SCAN run on MoHfS2Te2 (P-6m2) (remark: doubtful: it includes the strain energy of another functional's geometry) finished: ΔE_f = -0.9 eV per atom
SG4 run on Ga3AlP2Bi2 (R3m) finished: ΔE_f = 0.0 eV per atom
r2SCAN-L run on Al3Ga3InSb7 (R3m) (remark: doubtful: it includes the strain energy of another functional's geometry) finished: ΔE_f = -0.2 eV per atom
SCAN+rVV10 run on AuCs2Cl (R3m) finished: ΔE_f = -1.3 eV per atom